Ru (P63/mmc), ordered alloy with Sb substituting for 1 of 16 Ru atoms, neutral Ru15Sb cell of symmetry P-6m2, in tension along [0001], other stresses relaxed
functional: RPBE
true tensile stress (at 11.1% tensile strain): 29.6 GPa
true tensile stress (at 12.5% tensile strain): 28.9 GPa
true tensile stress (at 15% tensile strain): 27.6 GPa

Ge (Fd-3m), ordered alloy with S substituting for 1 of 16 Ge atoms, neutral Ge15S cell of symmetry R3m, in tension along [111], other stresses relaxed
functional: DFT (PBEsol)
true tensile stress (at 15% tensile strain): 9.61 GPa
true tensile stress (at 17.5% tensile strain): 9.91 GPa
true tensile stress (at 20% tensile strain): 10.0 GPa
true tensile stress (at 20.7% tensile strain): 9.97 GPa
true tensile stress (at 21.2% tensile strain): 9.93 GPa
true tensile stress (at 22.5% tensile strain): 9.63 GPa